First-principles data

Q: What does PBEsol ΔSCF on r²SCAN+rVV10 geometries give for a surface O atom (bonded to H and 2 Hf, and to Ti of the adsorbate; 1.0 Å below the adsorbate-free surface's top heavy atom) beside the adsorbed product of the step O-H* + Ti(OiPr)4 → O-Ti(OiPr)3* + iPrOH on hydroxylated monoclinic HfO2(-111), with 2.3 terminal OH, 2.3 bridging OH and 2.3 H2O per nm² (coverage 0.76 per nm²) (remark: its lab check passed, but had no case like this; the product may have lower forms)?
A: The O 1s binding energy (referenced to the vacuum level of the adsorbate-free surface, calibrated to one measured line) is 536.58 eV and the O 1s chemical shift referenced to the substrate's own O 1s line is 1.69 eV.

Task: estimate the HSE06 ΔSCF on r²SCAN+rVV10 geometries result for a surface O atom (bonded to H and Si, and to Sr of the adsorbate; 0.4 Å below the adsorbate-free surface's top heavy atom) beside intact adsorbed Sr(C5Me5)2 on silanol-terminated SiO2 (α-cristobalite, (101) face) with 4.9 single ≡Si–OH sites per nm² (coverage 0.61 × 10¹⁴ cm⁻²) (remark: its lab check passed, but had no case like this; at best metastable, as a reacted form is lower).
Answer: O 1s binding energy (referenced to the vacuum level of the adsorbate-free surface, calibrated to one measured line) 537.22 eV and O 1s chemical shift referenced to the substrate's own O 1s line -0.73 eV